Calculated properties

Calculations on intermetallic Ti₃WRu₂(110) (P4/mmm) (8.7 Å slab) with r2SCAN+SOC yield a work function of 4.62 eV. Calculations on the (001) surface of Ca3Co4Ga2 (C2/m) (7.7 Å film) with DFT (PBEsol) yield a work function of 3.05 eV.